Simulation summary

- PbCd2Se2Te (Immm): r²SCAN E_f -0.5 eV/atom